r2SCAN+rVV10 gives an inhibitor layer of pyridine (bound by pyridine → pyridine*) on model ruthenium native oxide, disordered RuO2 on Ru(0001), OH density 3.8 per nm² (grafting density 0.6 molecules/nm², 1.57 nm² simulation cell) (remark: one patch of a glass that a learned potential made) a mean d(N-Ru) of the bonds to the surface of 2.08 Å, a mean net Bader charge of the largest adsorbed fragment per molecule of 0.21 e and a change in the cell's dipole moment from the uninhibited surface (positive if its positive end points outward) of 0.98 e Å.